Al4Y3 [Immm, #71], (112) facet | DFT-r2SCAN | work function 3.5 eV
Mg3Nb6O11 [P-3m1], (0001) surface | DFT-r2SCAN | work function 3.2 eV
NiZn4 [I4/m, #87], (231) facet, NM calculation | DFT-r2SCAN | work function 4.5 eV
InLa2Te [P4/mmm, #123], (001) facet | DFT-r2SCAN | work function 4.3 eV
HfZr4O [C2/c], (21-1) surface | r2SCAN+rVV10 | work function 3.4 eV
Ag2Si2Zr [I4/mmm, #139], (112) facet | DFT-r2SCAN | work function 4.5 eV
alpha-Ti [P63/mmc, #194], (10-11) facet | r2SCAN+rVV10 | work function 4.1 eV [experiment: Ti (P63/mmc): work function 4.1 eV (photoelectric)]
CuSc [Pnma, #62], (210) facet | DFT-r2SCAN | work function 3.7 eV
HfBi [P4/nmm], (001) surface | r2SCAN+D4 | work function 4.5 eV
LaZrRh [I4/mmm], (001) surface | r2SCAN+rVV10 | work function 2.5 eV
Co2Fe8Ga [C2/m, #12], (100) facet | DFT-r2SCAN | work function 4.4 eV
PtBiSb [P213], (100) surface | DFT-PBEsol | work function 4.4 eV
AcCaIn [P63/mmc, #194], (10-13) facet | DFT-PBEsol | work function 3.0 eV
AlHf2 [I4/mcm, #140], (312) facet | DFT-PBEsol | work function 4.1 eV
Li2Ag6Al [P42/mnm], (201) surface | DFT-r2SCAN | work function 4.0 eV
OSrY [C2/m, #12], (100) facet | r2SCAN+rVV10 | work function 3.1 eV
RuV2 [I4/mmm, #139], (213) facet | DFT-r2SCAN | work function 4.2 eV
In3La2Rh4 [Cmce, #64], (110) facet | DFT-r2SCAN | work function 3.5 eV
B19 IrMo [Pmma, #51], (100) facet | DFT (LDA) | work function 5.2 eV
HfSi [Cmcm, #63], (001) facet | DFT-r2SCAN | work function 3.7 eV
NaCl-type LaO, (100) facet | DFT-r2SCAN | work function 2.5 eV
CoHf3 [Cmcm, #63], (001) facet, NM calculation | DFT-PBEsol | work function 3.1 eV
HoMgNi [Cmcm], (111) surface, no spin | DFT-r2SCAN | work function 3.6 eV
LiSi2Y2 [P4/mbm, #127], (301) facet | DFT-r2SCAN | work function 3.5 eV